Calculated properties

[Tersoff (force field)] monoclinic Ge7Si9 in Pm, (010) biaxial strain, ε = +1.2%: energy relative to the unstrained cell = 3.585 meV/atom, mean in-plane stress, positive in tension = 2.215 GPa
[rigid-ion Morse (force field)] Zn2SnSiO6 in R3, +3% biaxial strain in the (0001) plane, other dimensions held: energy relative to the unstrained cell = 23.68 meV/atom, mean in-plane stress, positive in tension = 11.33 GPa